Simulation summary

formula, space group, case, functional, remark, result
OH-terminated amorphous Al2O3 (7.2 OH nm⁻²), -, "reaction Hf(NEtMe)4 → Hf(NEtMe)3* + NEtMe* (Hf(NEtMe)4 = tetrakis(ethylmethylamido)hafnium), 2.22 nm² periodic slab model", HSE06-D3(BJ)//r2SCAN+rVV10, not checked against measurements; one patch of a glass that a learned potential made; the slab has a lower form, "reaction energy (from the separated reactants to the adsorbed products, with the surface annealed) -1.50 eV"
beta-Ga2O3, C2/m, "La on Ga's site, octahedral Ga site, neutral", r2SCAN meta-GGA, -, distance from La to O (the 5th to 6th nearest O) 2.45 Å; stretching force constant between La and O (the 5th to 6th nearest O) 3.5 eV/Å²